Calculated properties

Q: What does HSE06 on r2SCAN geometries give for an O atom (bonded to 2 Ga and 1 Zn; 3.72 Å from the defect) at an O vacancy holding one H (charge +1; as H on metal; the missing O was bonded to 1 In, 1 Ga and 1 Zn; nearest metals Ga at 1.8 Å, Zn at 2.3 Å, In at 2.6 Å, Ga at 3.2 Å and Zn at 3.3 Å) in amorphous In-Ga-Zn-O (In:Ga:Zn = 1:2:1) (remark: such values missed their lab check; a learned potential made the glass)?
A: The quadrupole coupling C_Q of ¹⁷O is 5.70 MHz.

Q: What does r2SCAN meta-GGA give for interstitial potassium (Kᵢ) diffusion in 3C-silicon carbide (space group F-43m) (path: the lowest for long-range travel, charge +1) (remark: a change of spin could lower the barrier; not checked against measurements)?
A: The migration barrier at a hydrostatic volume change of -1.5% is 1.639 eV, the migration barrier at a hydrostatic volume change of +1.5% is 1.506 eV, the migration barrier at -2% biaxial strain in the (001) plane in the most favourable orientation is 1.618 eV, the migration barrier at +2% biaxial strain in the (001) plane in the most favourable orientation is 1.427 eV, the migration barrier at -1% strain under uniaxial stress along [110] in the most favourable orientation is 1.663 eV and the migration barrier at +1% strain under uniaxial stress along [110] in the most favourable orientation is 1.627 eV.

Q: What does DD-r2SCAN give for a substitutional technetium impurity at the zinc site in wurtzite ZnO (net spin 2 μB at charge +3 and 1 μB at charge +2) (remark: the spin is unsure; from an extrapolated curve; such barriers missed their lab check, and real ones can be far lower)?
A: The classical capture barrier from the configuration-coordinate curves (electron capture at charge +3) is 0.13 eV.

Q: What does HSE06 hybrid DFT give for a Si vacancy near the interface of SiO2 on the polar faces of 4H-SiC (model 4) (1.3 Å into the 4H-SiC from interface 2, the C face, (000-1), of 4H-SiC against SiO2, at a site bonded to 4 C) (remark: one site in one model; one charge is only metastable; this method missed its lab check; includes rebonding)?
A: The vertical level above valence band of 4H-SiC (charge -4 to -3) is 3.55 eV, the relaxation energy after the vertical transition (charge -4 to -3) is 0.92 eV and the mass-weighted displacement ΔQ between the charge states (-3/-4) is 4.4 amu^½ Å.

Q: What does harmonic transition-state theory on RPBE//rev-vdW-DF2 give for CCCH₂CC(O)O(ads) → CCH₂CC(O)O(ads) + C(ads) on Ir(100)?
A: The log10 of the forward rate constant in s⁻¹ (200 °C) is 4.6, the log10 of the forward rate constant in s⁻¹ (300 °C) is 6.1, the log10 of the forward rate constant in s⁻¹ (400 °C) is 7.1 and the log10 of the backward rate constant in s⁻¹ (300 °C, per site at unit coverages) is 0.7.

Q: What does r2SCAN+rVV10 give for the reaction Na-O + HF → Na-F + H-O of one molecule with one Na-O bond in amorphous phase of Na₂Si₂O₅ (at one 2.24 Å bond picked as typical, with the attacked Na bonded to 5 O, and the leaving O to 1 Si and 4 Na at angles of 96°, 99°, 101° and 170° to the bond, in the product) (remark: a learned potential made the glass; other bonds change too; the molecule falls apart with no barrier; the attacked bond doesn't fully break)?
A: The distance from the attacked Na to the leaving O is 2.55 Å, the distance from the attacked Na to the molecule's F is 2.32 Å, the distance from the molecule's F to the transferred H is 1.35 Å and the distance from the leaving O to the transferred H is 1.04 Å.

Q: What does ωB97M-V//r2SCAN+rVV10 give for the reaction GaBr2* + F* → Ga vacancy + GaFBr2(g) at a top Ga atom (originally bonded to 5 F) on GaF3(01-12) at its fivefold site (2.01 nm² cell) (remark: not checked against measurements; a state may be metastable)?
A: The desorption energy of the etch product is 3.54 eV.

Task: estimate the one-shot HSE06 on r2SCAN+rVV10 orbitals and geometries result for a free-standing (201) film of 12 cation layers cut from antipolar orthorhombic (Pbca) Hf0.5Zr0.5O2 (indexed on a 10.0 × 5.2 × 5.1 Å cell, Hf and Zr in alternate planes, bare) (remark: not checked against measurements; the k-mesh can miss a band edge).
Answer: electron affinity (from the bulk band edge, mean of both faces) 1.38 eV

Task: estimate the optB88-vdW//rev-vdW-DF2 result for the dissociation of Si₃H₈* into SiH₃SiHSiH₃* and H* on the Si-terminated C54 TiSi₂(111) surface precovered with 5.9 I atoms/nm² (periodic surface cell of 1.36 square nanometres) (remark: the same calculation in rev-vdW-DF2 missed its lab check on clean surfaces' barriers; the layer has a lower arrangement that the search missed; it binds differently on the clean surface; the clean surface's value is doubtful).
Answer: energy of the transition state less that on the clean surface, both relative to the gas 1.33 eV

Q: What does RPBE-D3(0) on r2SCAN+rVV10 geometries give for one H2O molecule on free-standing monolayer h-BN with a triangular 16-atom hole (ten B and six N) whose 12 rim atoms are replaced by O (the relaxed defect's two sides differ, and one is called the upper) (remark: r2SCAN+rVV10 missed its lab check on the few such cases measured; partly strain, at r2SCAN+rVV10's lattice constant)?
A: The barrier to pass through the sheet from its physisorption well on the upper side is 0.059 eV and the barrier from its well within the opening to the highest point of its way through is 0.047 eV.

Task: estimate the transition-state theory on rev-vdW-DF2//r2SCAN+rVV10 result for the ligand transfer F* + HI → I* + HF, which hands I to the added Al atom (originally bonded to 5 F) on (01-12) face of α-AlF₃ after addition of one AlF₃ formula unit (in-plane supercell area: 1.92 nm2) (remark: r2SCAN+rVV10 missed its lab check on barriers; the barrier may be largely the molecule's release from another site).
Answer: log10 of the rate of crossing the barrier in s⁻¹ (from the gas at 1 Torr, per free site, 150 °C) -6.8, log10 of the rate of crossing the barrier in s⁻¹ (from the gas at 1 Torr, per free site, 250 °C) -5.1, log10 of the rate of crossing the barrier in s⁻¹ (from the gas at 1 Torr, per free site, 350 °C) -3.9, log10 of the rate constant of crossing the barrier in s⁻¹ (from the adsorbed state, 150 °C) -4.2, log10 of the rate constant of crossing the barrier in s⁻¹ (from the adsorbed state, 250 °C) -1.0 and log10 of the rate constant of crossing the barrier in s⁻¹ (from the adsorbed state, 350 °C) 1.1

Q: What does r2SCAN meta-GGA give for Si_Nb in a-NbN (site-averaged) (remark: not checked against measurements; a learned potential made the glass; only 2 sites gave a value; sites were chosen for an easy hop of the host's atom)?
A: The binding energy to a neighbouring Nb vacancy (positive if they attract) is 0.24 eV and the activation energy of the vacancy hop relative to Nb's own (barrier difference less binding) is -0.22 eV.

Q: What does PBEsol on HSE06 geometries give for the (C(O)–Ta(Hf)) defect complex in m-hafnium dioxide (charge +2, spin 1/2, on the O site with 3 Hf at a mean 2.08 Å, about C1 symmetry, nucleus: Ta with 6 O at 1.98 to 2.19 Å and 1 C at 2.05 Å, part of the defect, 2.05 Å from the atom with the most spin) (remark: transition-metal guests' couplings missed their lab check; the orbital term is left out, and may be large; the isotropic part lacks core polarization)?
A: The axial ¹⁸¹Ta hyperfine coupling b (A∥ = a + 2b) is -8.43 MHz.

Task: estimate the harmonic transition-state theory on RPBE//rev-vdW-DF2 result for SiH₄* → SiH₃* + H* on Si-terminated Mo₃Si(110) with 17.7 Si/nm² preadsorbed (periodic surface cell of 1.35 square nanometres) (remark: the saddle has no imaginary mode on a rigid slab; the search may have missed a lower arrangement of the layer).
Answer: log10 of the reaction probability per collision from the gas (300 °C) -12.0

Task: estimate the GGA-PBEsol result for randomly placed Sn atoms on Ru sites in Ru (space group P63/mmc) (12.0 per 100 lattice sites).
Answer: root-mean-square displacement of the atoms from their lattice sites 0.10 Å and largest principal strain against the perfect crystal at equal volume (in any cell, uncertain by up to 2 points) 0.9 %

Task: estimate the HISS + transition-state theory with a kT/h prefactor result for oxygen vacancy (V_O) in the vicinity of the HfO₂/GaN(0001) interface (1.5 Å into the amorphous HfO2 from interface 2, the N face, (000-1), of GaN against HfO2, total charge +1, reaction: H in the O vacancy → the vacancy + H on a nearby anion) (remark: one path at one site in one model; not checked against measurements).
Answer: log10 of the zero-point-corrected forward rate per second (at 125 °C) -13.8, log10 of the zero-point-corrected forward rate per second (at 400 °C) -2.7, log10 of the zero-point-corrected reverse rate per second (at 125 °C) 7.1 and log10 of the zero-point-corrected reverse rate per second (at 400 °C) 9.7